{"compound": "the aqueous reaction HF + SiH(OH)2(NHSiH3) → SiH3(NH2) + SiHF(OH)2", "system": "undissociated molecules at 1 mol/L in pure water, no explicit solvent", "method": "DLPNO-CCSD(T)/CBS//B3LYP-D4 plus ωB97M-V/SMD solvation", "remark": "checked against only a few measurements; the continuum hydrates HF too weakly", "reaction free energy at 25 °C [kJ/mol]": -72.3}
{"compound": "the aqueous reaction Si(NH2)3(N(SiH3)2) + H2O → Si(OH)(NH2)3 + SiH3(NHSiH3)", "system": "undissociated molecules at 1 mol/L in pure water, no explicit solvent", "method": "ωB97M-V/SMD//B3LYP-D4", "remark": "checked against only a few measurements", "reaction free energy at 25 °C [kJ/mol]": -39.8, "electronic energy of reaction [kJ/mol]": -16.6}
{"compound": "reaction HF + Si(OH)₂(OSiH₃)₂ → H₂O + SiF(OH)(OSiH₃)₂ in aqueous solution", "system": "pure water as a continuum only, non-dissociated solutes at 1 mol/L", "method": "r2SCAN-D4/SMD//B3LYP-D4", "remark": "checked against only a few measurements; the continuum hydrates HF too weakly", "reaction free energy at 25 °C [kJ/mol]": -32.9}
{"compound": "reaction H₂O₂ + [Ga(OH)₃(NH₂)]⁻ → NH₃ + [Ga(OH)₃(OOH)]⁻ in aqueous solution", "system": "pure water as a continuum only, non-dissociated solutes at 1 mol/L", "method": "ωB97M-V/C-PCM//B3LYP-D4", "remark": "checked against only a few measurements", "reaction free energy at 25 °C [kJ/mol]": -50.2}
{"compound": "reaction CH₃C(O)OOH + SiHF₂(SiH₃) → CH₃COOH + SiHF₂(OSiH₃) in aqueous solution", "system": "pure water as a continuum only, non-dissociated solutes at 1 mol/L", "method": "LC-ωPBE-D3(BJ)/SMD//B3LYP-D4", "remark": "checked against only a few measurements", "reaction free energy at 25 °C [kJ/mol]": -544.7}
{"compound": "aqueous reaction H13FSi9 (SMILES F[Si]12[SiH2][SiH]3[SiH2][SiH]([SiH2][SiH]1[SiH2]3)[SiH2]2) + H2O → H15FOSi9 (SMILES O[Si]1(F)[SiH2][SiH]2[SiH2][SiH]([SiH3])[SiH2][SiH]1[SiH2]2)", "system": "pure water as a continuum only, non-dissociated solutes at 1 mol/L", "method": "r2SCAN-D4/SMD//B3LYP-D4", "remark": "checked against only a few measurements", "reaction free energy at 25 °C [kJ/mol]": -68.5}
{"compound": "reaction HF + GeH(OH)₂(SiH₃) → H₂ + GeF(OH)₂(SiH₃) in aqueous solution", "system": "pure water as a continuum only, non-dissociated solutes at 1 mol/L", "method": "PBE0-D3(BJ)/SMD//B3LYP-D4", "remark": "checked against only a few measurements; the continuum hydrates HF too weakly", "reaction free energy at 25 °C [kJ/mol]": -49.0}
{"compound": "solution-phase reaction HCl + Y(OH)₂(OYF(OH)(H₂O))(H₂O) → YFCl(OH)(H₂O) + Y(OH)₃(H₂O) (H2O solvent)", "system": "pure water as a continuum only, non-dissociated solutes at 1 mol/L", "method": "ωB97M-V/SMD//B3LYP-D4", "remark": "checked against only a few measurements", "reaction free energy at 25 °C [kJ/mol]": -37.7, "electronic energy of reaction [kJ/mol]": -28.4}
{"compound": "reaction H₂O + Ga(OH)₂(NH₂)(H₂O) → NH₃ + Ga(OH)₃(H₂O) in aqueous solution", "system": "pure water as a continuum only, non-dissociated solutes at 1 mol/L", "method": "r2SCAN-D4/SMD//B3LYP-D4", "remark": "checked against only a few measurements", "reaction free energy at 25 °C [kJ/mol]": 40.7}
{"compound": "the aqueous reaction HCl + Ga(OH)2(NH2)(H2O) → NH3 + GaCl(OH)2(H2O)", "system": "undissociated molecules at 1 mol/L in pure water, no explicit solvent", "method": "ωB97M-V/SMD//B3LYP-D4", "remark": "checked against only a few measurements", "reaction free energy at 25 °C [kJ/mol]": -24.9, "electronic energy of reaction [kJ/mol]": -28.1}
{"compound": "aqueous reaction H3PO4 + In(OH)2(OGa(OH)2(H2O))(H2O) → P(O)(OH)2(OGa(OH)2(H2O)) + In(OH)3(H2O)", "system": "pure water as a continuum only, non-dissociated solutes at 1 mol/L", "method": "ωB97M-V/SMD//B3LYP-D4", "remark": "checked against only a few measurements", "reaction free energy at 25 °C [kJ/mol]": -2.7, "electronic energy of reaction [kJ/mol]": 11.9}
{"compound": "reaction CH₃C(O)OOH + GeHF₂(SiH₃) → CH₃COOH + GeHF₂(OSiH₃) in aqueous solution", "system": "pure water as a continuum only, non-dissociated solutes at 1 mol/L", "method": "ωB97M-V/C-PCM//B3LYP-D4", "remark": "checked against only a few measurements", "reaction free energy at 25 °C [kJ/mol]": -440.9}
{"compound": "reaction HF + SiF(OH)₂(SiH₃) → SiF₂(OH)₂ + SiH₄ in aqueous solution", "system": "pure water as a continuum only, non-dissociated solutes at 1 mol/L", "method": "ωB97M-V/SMD//B3LYP-D4", "remark": "checked against only a few measurements; the continuum hydrates HF too weakly", "reaction free energy at 25 °C [kJ/mol]": -156.8, "electronic energy of reaction [kJ/mol]": -149.8}
{"compound": "reaction NH₂OH + Si(OH)₃(NH₂) → NH₃ + Si(OH)₃(ONH₂) in aqueous solution", "system": "pure water as a continuum only, non-dissociated solutes at 1 mol/L", "method": "DLPNO-CCSD(T)/CBS//B3LYP-D4 plus ωB97M-V/SMD solvation", "remark": "checked against only a few measurements", "reaction free energy at 25 °C [kJ/mol]": -32.0}
{"compound": "reaction H₂O + Si(OH)(PH₂)(SiH₃)₂ → Si(OH)₂(PH₂)(SiH₃) + SiH₄ in aqueous solution", "system": "pure water as a continuum only, non-dissociated solutes at 1 mol/L", "method": "LC-ωPBE-D3(BJ)/SMD//B3LYP-D4", "remark": "checked against only a few measurements", "reaction free energy at 25 °C [kJ/mol]": -92.3}
{"compound": "the aqueous reaction H2O + SiH3(OSiH3) → SiH3(OH) + SiH3(OH)", "system": "undissociated molecules at 1 mol/L in pure water, no explicit solvent", "method": "ωB97M-V/SMD//B3LYP-D4", "remark": "checked against only a few measurements", "reaction free energy at 25 °C [kJ/mol]": 6.2, "electronic energy of reaction [kJ/mol]": 16.9}
{"compound": "aqueous reaction HCl + [Si(OH)3(OIn(OH)3)]⁻ → Si(OH)4 + [InCl(OH)3]⁻", "system": "pure water as a continuum only, non-dissociated solutes at 1 mol/L", "method": "ωB97M-V/C-PCM//B3LYP-D4", "remark": "checked against only a few measurements", "reaction free energy at 25 °C [kJ/mol]": -75.6}
{"compound": "reaction H₂O₂ + Te(GeH₃)(GeH₂OH) → H₂O + Te(GeH₃)(OGeH₂OH) in aqueous solution", "system": "pure water as a continuum only, non-dissociated solutes at 1 mol/L", "method": "ωB97M-V/C-PCM//B3LYP-D4", "remark": "checked against only a few measurements", "reaction free energy at 25 °C [kJ/mol]": -223.9}
{"compound": "reaction SiF₂(OSiH₃)₂ + H₂O → SiH₃(OH) + SiF₂(OH)(OSiH₃) in aqueous solution", "system": "pure water as a continuum only, non-dissociated solutes at 1 mol/L", "method": "PBE0-D3(BJ)/SMD//B3LYP-D4", "remark": "checked against only a few measurements", "reaction free energy at 25 °C [kJ/mol]": 7.6}
{"compound": "reaction H₂O + Si(OH)(SiH₃)₂(SnH₃) → Si(OH)₂(SiH₃)(SnH₃) + SiH₄ in aqueous solution", "system": "pure water as a continuum only, non-dissociated solutes at 1 mol/L", "method": "r2SCAN-D4/SMD//B3LYP-D4", "remark": "checked against only a few measurements", "reaction free energy at 25 °C [kJ/mol]": -89.5}
{"compound": "reaction B(OH)₃ + H₂O₂ → H₂O + B(OH)₂(OOH) in aqueous solution", "system": "pure water as a continuum only, non-dissociated solutes at 1 mol/L", "method": "ωB97M-V/C-PCM//B3LYP-D4", "remark": "checked against only a few measurements", "reaction free energy at 25 °C [kJ/mol]": 15.8}
{"compound": "reaction SiH₂F(SiH₃) + H₂O₂ → SiH₂F(OSiH₃) + H₂O in aqueous solution", "system": "pure water as a continuum only, non-dissociated solutes at 1 mol/L", "method": "ωB97M-V/SMD//B3LYP-D4", "remark": "checked against only a few measurements", "reaction free energy at 25 °C [kJ/mol]": -535.8, "electronic energy of reaction [kJ/mol]": -553.5}
{"compound": "reaction H₂O + SiCl(SiH₃)₃ → HCl + Si(OH)(SiH₃)₃ in aqueous solution", "system": "pure water as a continuum only, non-dissociated solutes at 1 mol/L", "method": "ωB97M-V/SMD//B3LYP-D4", "remark": "checked against only a few measurements", "reaction free energy at 25 °C [kJ/mol]": 22.1, "electronic energy of reaction [kJ/mol]": 36.6}
{"compound": "aqueous reaction H3PO4 + Al(OH)2(OAlF(OH)(H2O))(H2O) → P(O)(OH)2(OAlF(OH)(H2O)) + Al(OH)3(H2O)", "system": "pure water as a continuum only, non-dissociated solutes at 1 mol/L", "method": "ωB97M-V/C-PCM//B3LYP-D4", "remark": "checked against only a few measurements", "reaction free energy at 25 °C [kJ/mol]": 5.0}
{"compound": "formation of S(O)₂(OH)(OIn(OH)₂(H₂O)) and AsH₃ from H₂SO₄ and In(OH)₂(AsH₂)(H₂O) in water", "system": "pure water as a continuum only, non-dissociated solutes at 1 mol/L", "method": "DLPNO-CCSD(T)/CBS//B3LYP-D4 plus ωB97M-V/SMD solvation", "remark": "checked against only a few measurements", "reaction free energy at 25 °C [kJ/mol]": -43.4}
{"compound": "aqueous reaction H13FSi9 (SMILES F[Si]12[SiH2][SiH]3[SiH2][SiH]([SiH2][SiH]1[SiH2]3)[SiH2]2) + H2O2 → H13FOSi9 (SMILES F[Si]12O[SiH]3[SiH2][SiH]([SiH2][SiH]([SiH2]3)[SiH2]1)[SiH2]2) + H2O", "system": "pure water as a continuum only, non-dissociated solutes at 1 mol/L", "method": "PBE0-D3(BJ)/SMD//B3LYP-D4", "remark": "checked against only a few measurements", "reaction free energy at 25 °C [kJ/mol]": -481.2}
{"compound": "the aqueous reaction HBr + W(O)2(OH)(OW(O)2(OH)) → W(O)2Br(OH) + W(O)2(OH)2", "system": "undissociated molecules at 1 mol/L in pure water, no explicit solvent", "method": "ωB97M-V/C-PCM//B3LYP-D4", "remark": "checked against only a few measurements", "reaction free energy at 25 °C [kJ/mol]": -12.6}
{"compound": "reaction HF + Si(OSiH₃)₃(NHSiH₃) → SiF(OSiH₃)₃ + SiH₃(NH₂) in aqueous solution", "system": "pure water as a continuum only, non-dissociated solutes at 1 mol/L", "method": "PBE0-D3(BJ)/SMD//B3LYP-D4", "remark": "checked against only a few measurements; the continuum hydrates HF too weakly", "reaction free energy at 25 °C [kJ/mol]": -61.6}
{"compound": "solution-phase reaction H₂O₂ + Zn(OH)(OZn(OH)(H₂O)₂)(H₂O)₂ → Zn(OH)(OOH)(H₂O)₂ + Zn(OH)₂(H₂O)₂ (H2O solvent)", "system": "pure water as a continuum only, non-dissociated solutes at 1 mol/L", "method": "r2SCAN-D4/SMD//B3LYP-D4", "remark": "checked against only a few measurements", "reaction free energy at 25 °C [kJ/mol]": 62.8}
{"compound": "forward reaction of the aqueous equilibrium Si(CH₃)₃(OSi(OH)₃) + NH₂OH ⇌ Si(CH₃)₃(ONH₂) + Si(OH)₄", "system": "pure water as a continuum only, non-dissociated solutes at 1 mol/L", "method": "PBE0-D3(BJ)/SMD//B3LYP-D4", "remark": "checked against only a few measurements", "reaction free energy at 25 °C [kJ/mol]": 17.8}
{"compound": "reaction H₂O + Si(OSiH₃)₃(NHSiH₃) → SiH₃(NH₂) + Si(OH)(OSiH₃)₃ in aqueous solution", "system": "pure water as a continuum only, non-dissociated solutes at 1 mol/L", "method": "ωB97M-V/SMD//B3LYP-D4", "remark": "checked against only a few measurements", "reaction free energy at 25 °C [kJ/mol]": -34.3, "electronic energy of reaction [kJ/mol]": -17.4}
{"compound": "formation of ZrF(OH)₂(OOH) and Zr(OH)₄ from H₂O₂ and Zr(OH)₃(OZrF(OH)₂) in an aqueous medium", "system": "pure water as a continuum only, non-dissociated solutes at 1 mol/L", "method": "LC-ωPBE-D3(BJ)/SMD//B3LYP-D4", "remark": "checked against only a few measurements", "reaction free energy at 25 °C [kJ/mol]": 8.7}